| Compound | Case | Theory | Remark | q_Bader(attacked Al) [e] | Bader charge on the leaving O atom [e] | q_Bader(O of the molecule) [e] | Bader charge of the transferred hydrogen [e] |
|---|---|---|---|---|---|---|---|
| HfAl2O5 glass | reaction Al-O + H2O → Al-OH + H-O of one molecule with one Al-O bond, at one 1.75 Å bond picked as typical, with the attacked Al bonded to 4 O, and the leaving O to 1 Al and 2 Hf at angles of 96° and 126° to the bond, in the product | r2SCAN+rVV10 | a learned potential made the glass; other bonds change too; the attacked bond doesn't fully break | 2.51 | -1.43 | -1.36 | 0.66 |